Calculated properties

| formula | space group | system | theory | remark | result |
|---|---|---|---|---|---|
| tungsten molybdenum oxide (WMoO6) | Cmcm, orthorhombic | substitutional vanadium impurity at the W site, 1 of 4 replaced | GGA-PBEsol | - | calculated widest gap near the Fermi level 0.288 eV; calculated gap between filled and empty levels 0.000 eV |
| hafnium molybdenum tungsten nitride (Hf3Mo2WN6) | P3, trigonal | - | r²SCAN | - | density of states within about 0.4 eV of the Fermi level 0.165 states/eV per atom |
| AuCu3-type ScIn3 | Pm-3m | (111) surface, 10.3 Å film | LDA | doubtful: it includes the strain energy of another functional's geometry | surface energy 0.83 J/m2 |
| Ge2Si3 | C2/m | (100) surface, 5.7 Å film, hydrogen-capped | GGA-PBE | - | ionization potential 4.93 eV |